- Zr8O3N9(40-41) surface [R-3, rhombohedral]: r2SCAN surface energy 1.07 J/m²
- Fe2Co3NiCuTe [R-3m], (0001) surface: r2SCAN surface energy 0.06 J/m²
- ThSiS4 [P21/c], (120) surface: PBEsol surface energy 0.40 J/m²
- MnSn(211) surface [Pnma, orthorhombic]: r2SCAN surface energy 0.70 J/m²
- InGa3S5(11-20) surface [R32, rhombohedral]: r2SCAN+rVV10 (remark: may be polar) surface energy 0.35 J/m²
- Cd2InO2(BO3) [Pbam, orthorhombic], (101) surface: r2SCAN (remark: may be polar) surface energy 1.13 J/m²
- Ca3Al2As2Se2(01-15) surface [R-3m, rhombohedral]: r2SCAN+rVV10 surface energy 0.79 J/m²
- CaCu2SnSe4(101) surface [I-4, tetragonal]: r2SCAN surface energy 0.33 J/m²
- CuInPb2(001) surface [I4/mcm, tetragonal]: r2SCAN surface energy 0.29 J/m²
- Mo3Ge2Si4(001) surface [Fmmm, orthorhombic]: r2SCAN surface energy 2.02 J/m²
- WPN(10-14) surface [P63mc, hexagonal]: r2SCAN (remark: may be polar) surface energy 2.25 J/m²
- 4H-carborundum(11-20) surface: r2SCAN surface energy 3.05 J/m²; vs experiment: SiC (hexagonal, P63mc): mean surface energy = 3 J/m²
- AgNbO2F2(010) surface [Cmmm, orthorhombic]: r2SCAN surface energy 0.26 J/m²
- Nb4MoGe5Sb5(001) surface [P4/nmm, tetragonal]: r2SCAN surface energy 0.78 J/m²
- Ca2LaReO4(PO4)2(103) surface [I41/amd, tetragonal]: r2SCAN surface energy 0.53 J/m²
- Hf3Ti3C2N3(021) surface [Cm, monoclinic]: r2SCAN surface energy 2.37 J/m²
- Ta3Be2Si(102) surface [Pnma, orthorhombic]: r2SCAN surface energy 3.07 J/m²
- Rb2GdScO4(001) surface [P2/m, monoclinic]: r2SCAN+rVV10 surface energy 0.77 J/m²
- CeTaC2(102) surface [Pnma, orthorhombic]: r2SCAN surface energy 1.87 J/m²
- Ti2Ir2PtZn(001) surface [C2/m, monoclinic]: r2SCAN surface energy 2.26 J/m²
- Mg7VO8(110) surface [Fm-3m, cubic]: r2SCAN (remark: may be polar) surface energy 2.45 J/m²
- KHfZr2O2N2 [R3m], (0001) surface: r2SCAN surface energy 0.33 J/m²
- SiSe2 (silicon(IV) selenide) [P-3m1, trigonal], (0001) surface: r2SCAN+rVV10 surface energy 0.15 J/m²
- Zr3Au2N2(0001) surface [P63/mmc, hexagonal]: r2SCAN surface energy 1.10 J/m²
- CoNiSi2(01-12) surface [R3, rhombohedral], treated as non-magnetic: r2SCAN surface energy 1.50 J/m²
- Sr15Cu(O2)16(010) surface [C2/m, monoclinic]: r2SCAN surface energy 1.19 J/m²
- Ag3Zn(0001) surface [P63/mmc, hexagonal]: r2SCAN surface energy 0.95 J/m²
- Th5Be4Ga2Si5(0001) surface [P-3m1, trigonal]: r2SCAN surface energy 0.32 J/m²
- chalcopyrite zinc tin diarsenide(103) surface: r2SCAN+rVV10 surface energy 0.89 J/m²
- Zn3Ga2N4 [P63/mmc], (10-10) surface: r2SCAN surface energy 1.56 J/m²
- Mg17Cd12(310) surface [I-43m, cubic]: r2SCAN surface energy 0.63 J/m²
- antiperovskite Ca3PbO(110) surface: r2SCAN surface energy 0.91 J/m²